We ran r2SCAN on CaZnF4 [C2/c] and found that its lattice constant a is 7.449 Å, its lattice constant b is 10.99 Å and its lattice constant c is 5.267 Å.
We ran SevenNet-0+D3(BJ) (machine-learned potential) on the (001) surface of Mg2ZnO3 [Immm] (18.1 Å film) and found that its surface energy is 2.49 J/m².
When the (11-20) surface of YScAlN3 [P3m1] (8.0 Å film) is calculated with r2SCAN, the ionization potential is 3.22 eV.
We ran revPBE on a neutral As vacancy (site 4 of 5) in In2Al3As5 [Cm] (30-atom cell, from the pure elements) (remark: doubtful: it includes the strain energy of another functional's geometry) and found that its defect formation energy is 1.47 eV.
When Sn2SeTe(11-20) [R-3m] (6.6 Å thick film) is calculated with PBE, the work function is 4.33 eV.
We ran LDA on a 2D sheet of WSSe [R3m] (2 layers thick) (remark: doubtful) and found that its ionization potential is 4.62 eV.
When CdAs(0 0 1) [Pbca] (4.1 Å thick film) is calculated with SevenNet-l3i5+D3(BJ) (machine-learned potential), the surface energy is 0.55 J/m².
When Mg2SnSiN4(1 0 0) [I-4] (9.4 Å thick film) is calculated with PBE+D3 (remark: doubtful: it includes the strain energy of another functional's geometry), the surface energy is 3.07 J/m².